DFT results

Formula  System  Theory  Remark  Result
first intermediate (IM1) of the aqueous Si(OH)₃-OSi(OH)₃ + HF reaction (Si–O cleavage, SiO₂ cluster model)  3 further explicit waters, etchant at 1 mol/L, associative path; at this point: adduct  B3LYP-D4/C-PCM  -  d(Si–O) for the bond to the leaving group 1.724 Å; length of the new Si-F bond 1.740 Å; angle subtended at the central atom by the added group and the leaving group 178 deg
AlMe2Cl adsorbed on GaN(0001), with three Cl for every four top Ga atoms  coverage 0.95 per nm², intact  rev-vdW-DF2//r2SCAN+rVV10  not checked against measurements; the slab has an unscreened polarization field; at best metastable, as a reacted form is lower in r2SCAN+rVV10; a bond of the surface opens  binding energy relative to ½ (Me2AlCl)2 in the gas phase (negative = more stable than the free molecule) 0.22 eV
gaseous MoMeF5⁺  doublet, rearranged, cation of: pentafluoro(methyl)molybdenum  ωB97X-D3(BJ)  -  zero-point energy correction 1.378 eV
interstitial H in amorphous In-Zn oxide (In:Zn = 1:5)  150-atom sample no. 2  DD-PBE0 + transition-state theory with r2SCAN prefactors  a learned potential made the glass; the activation energy is too high, to judge by measurements  lg(D / cm² s⁻¹) at 100 °C for q = +1 -18.2; lg(D / cm² s⁻¹) at 200 °C for q = +1 -14.6; lg(D / cm² s⁻¹) at 300 °C for q = +1 -12.3; lg(D / cm² s⁻¹) at 400 °C for q = +1 -10.7
a-InGaZnO (In:Ga:Zn = 2:1:1)  O atom (bonded to 2 In, 1 Ga and 1 Zn at 1.90 to 2.25 Å), defect-free, quenched sample 6  HSE06 on r2SCAN geometries  such values missed their lab check; a learned potential made the glass  ¹⁷O C_Q -2.71 MHz
reaction Si(SiH₃)₂(OH)-SiH₃ + F⁻ (Si-Si cleavage, aqueous, Si cluster model)  4 further explicit waters, etchant at 1 mol/L, associative path  r2SCAN-D4/SMD//B3LYP-D4  this method missed its lab check  Gibbs free energy barrier at 25 °C (largest rise from the reactants or any preceding minimum) 68.1 kJ mol⁻¹; common logarithm of the transition-state theory (TST) rate per bond per second in 1 molar etchant at 25 °C 0.9
a-InGaZnO (In:Ga:Zn = 1:1:4)  O atom (bonded to 1 Ga and 2 Zn at 1.85 to 1.97 Å), defect-free, quenched sample 2  r2SCAN with semicore states  such values missed their lab check; a learned potential made the glass  ¹⁷O C_Q 4.50 MHz
a-InGaZnO (In:Ga:Zn = 3:1:2)  In atom (bonded to 6 O; to 5 O without the defect; 2.66 Å from the defect) at interstitial H (charge -1; as a hydroxyl; nearest metals Zn at 2.2 Å, In at 2.4 Å, In at 2.6 Å, In at 2.7 Å and Ga at 3.0 Å)  r2SCAN meta-GGA  not checked against measurements; a learned potential made the glass; metals trap two of the electrons, and in HSE06 such forms are almost never as stable as charge +1; without the cell's charged background, about 0.2 eV higher per unit of positive charge; with the core hole its sign may differ  initial-state In 1s core-level shift (CLS) from the mean In binding energy in the defect-free film -0.23 eV; defect-induced initial-state shift in the In 1s binding energy of the same atom -0.38 eV
cyclo[C(CHCH₃)CCHCHCH]* ⟶ cyclo[C(CHCH₃)CCCHCH]* + H* on NiSi₂(111) with Si termination  -  optB88-vdW//rev-vdW-DF2  not checked against measurements  ΔE of reaction with adsorbates at infinite separation 0.39 eV
the gas-phase ion-pair formation e⁻ + HfCp2(OMe)2 → HfCp2(OMe)⁺ + OCH3⁻ + e⁻  -  B2GP-PLYP-D3(BJ)//ωB97X-D3(BJ)  not checked against measurements  0 K thermochemical threshold energy 8.27 eV
amorphous HfO₂ surface with an OH density of 6.7 nm⁻²  reaction Hf(NMe2)4 → HfC8H24N4(H)* (in which the surface's O-H bond parts, with what it took from the surface in brackets; Hf(NMe2)4 = tetrakis(dimethylamido)hafnium) at a full inhibitor layer of 3-hexyne (bound by hexyne + H* → C6H11*; 2.5 per nm²), 1.19 nm² cell, gas at 10 Pa  transition-state theory on optB88-vdW//r2SCAN+rVV10  not checked against measurements; a product has no bond to the surface, and might desorb; one patch of a glass that a learned potential made; the product can fall back, so it assumes a further step that takes 1 s; with estimated vibrations  log10 of the site-normalized net reaction rate in s⁻¹ at 150 °C, with competing channels neglected -15.0; log10 of the site-normalized net reaction rate in s⁻¹ at 250 °C, with competing channels neglected -16.1; log10 of the site-normalized net reaction rate in s⁻¹ at 350 °C, with competing channels neglected -16.9
gaseous Cu(C4H2Cl6N3)2 (C4H2Cl6N3 has SMILES N=C(N=C([NH-])C(Cl)(Cl)Cl)C(Cl)(Cl)Cl)  from the crystal with space group P-1, 1 formula unit per primitive cell  rev-vdW-DF2  -  total dipole moment μ_tot 0.02 D; lowest harmonic wavenumber 6 1/cm; mean r(Cu–N) 1.942 Å